Computed values

- CaCo₂Pt₁₀Sn₃ [P4/mmm]: r²SCAN atomic volume 16.0 Å³/atom
- Sr₈O₇ [Fm3̄m]: HSE calculated min. direct gap 1.74 eV
- Mo3Au2N2 [P-3m1]: r²SCAN atomic volume 12.9 Å³/atom
- Mn2Fe3Sb4 [P42/m]: GGA-PBEsol calculated band-gap energy 0.00 eV
- U₂GeSe [C2/c]: r2SCAN+D4 crystal density 10.30 g cm⁻³, formation energy ΔEcp relative to the most competing phases -80 meV atom⁻¹, density of states at the Fermi level 0.36 per eV per atom
- KGaGeSe₄ [I4̄]: HSE calculated band-gap energy 2.78 eV [expt.: KGaGeSe4 (monoclinic): band gap = 2.32 eV]
- VO2F·H2O [Pc]: r2SCAN+D4 magnetic moment per atom 0.00 μB/atom
- lutetium oxyselenide [P3̄m1]: HSE calculated band-gap energy 3.03 eV